Crystal, Space group, System, Method, Remark, Isotropic ¹³C hyperfine coupling a [MHz], Axial ¹³C hyperfine coupling b (A∥ = a + 2b) [MHz], Net spin on the atom (in its Voronoi cell) [electrons]
4H-SiC, P63mc, "As on Si's site next to Si on C's site, 4H polytype, charge 0, spin 1/2, on the hexagonal site of C and the quasi-cubic site of Si, about Cs symmetry, nucleus: C with 4 Si at 1.89 Å, 3.56 Å from the atom with the most spin, mean of 2 alike", PBEsol on HSE06 geometries, this charge is never the stable one, 30.4, 0.15, 0.007